GaN containing 10^18 Mg atoms/cm³, grown at 1050 °C and anion richness 1 (0 = anion-poor, 1 = anion-rich) by r2SCAN -> Fermi energy at room temperature 0.171 eV